Computed values

Task: estimate the r2SCAN meta-GGA result for Mg diffusion along the coincidence interface of Cu(111) with bcc Ta(110) (commensurate 14:10 supercell, rotated 10.2°, with Ta strained 3.1%/-2.7%) (remark: this method missed its lab check; an idealized interface).
Answer: energy of substitutional Mg relative to the lowest-energy Mg configuration there 0.00 eV and energy of the Mg_Cu–V_Cu pair relative to the most stable Mg state there 0.37 eV

Q: What does DFT (PBEsol) give for Mg diffusion along the Σ7 (321)[-111] symmetric tilt grain boundary in fcc Al (remark: the same calculation in r2SCAN missed its lab check)?
A: The energy of substitutional Mg relative to the lowest-energy Mg configuration there is 0.00 eV, the energy of the Mg_Al–V_Al pair relative to the most stable Mg state there is 0.25 eV and the interstitial or interstitialcy Mg defect energy, with the most stable Mg state there as zero is 0.32 eV.